Simulation summary

Compound	System	Theory	Remark	¹¹⁵In quadrupolar coupling constant C_Q [MHz]
low-density non-crystalline InGaZnO4 (mass density 5.53 g/cm³)	In atom (bonded to 6 O at 2.07 to 2.65 Å), quenched sample no. 6, free of defects	r2SCAN with semicore states	such values missed their lab check, which had only other elements; a learned potential made the glass	361